First-principles data

DFT-HSE06 run on Li3Cu5Ge4O12 (P2/m) finished: computed band gap = 2.65 eV
r²SCAN+rVV10 run on monoclinic Be3ZnPo2Te2 (C2, #5) finished: net magnetic moment = 0.00 μB per atom
r²SCAN+rVV10 run on TaS2Cl2 (C2/m), (001) surface finished: semilocal ionisation energy = 5.40 eV, semilocal electron affinity = 4.01 eV
PET-MAD, by classical dynamics run on triclinic sodium hexafluorohafnate(IV) (Na2HfF6) (P-1, #2), element: F, temperature: 800, vacancies: 0 (remark: an upper limit, from simulated cells that differ widely) finished: log10 of F's tracer diffusion coefficient (or its upper limit) at 800 K in the perfect crystal, in dynamics under a universal potential = -6.12 cm²/s, log10 of F's ionic conductivity (or its upper limit) at 800 K in the perfect crystal, in dynamics under a universal potential = -1.09 S/cm
LDA (rigid bands) run on Br|Si3Ge1|CN with 6×10¹² electrons per cm² finished: Stark shift of the gap = -123 meV
r²SCAN+rVV10 run on hexagonal barium zinc germanate (BaZnGeO4) (P63, #173) finished: volume = 15.5 Å³ per atom
DFT-r2SCAN run on LaNi2B2 (I4/mmm), (105) surface, no spin finished: surface energy = 1.65 J/m²
DFT-PBE run on CsCuNiSe2 (I-4m2) finished: computed band gap = 0.00 eV
DFT-HSE06 run on SrLa2S3F2 (P4/nmm) finished: computed least direct gap = 2.43 eV
DFT-r2SCAN run on cubic LiLaSb (F-43m, #216) finished: formation energy = -0.87 eV per atom
DFT-r2SCAN run on D0a NbPt3 finished: net magnetic moment = 0.00 μB per atom
r²SCAN run on Ge–50% Si alloy with gallium doping of 10^20 cm⁻³, grown at 900 °C under a hydrogen partial pressure of 10^−2.5 bar and post-annealed at 400 °C (remark: an upper limit) finished: log10 of the compensating charge per cm³ = 12